First-principles data

compound  symmetry  functional  average volume per atom [Å³ per atom]
Ba2SbCl  R-3m, rhombohedral  HSEsol  38.8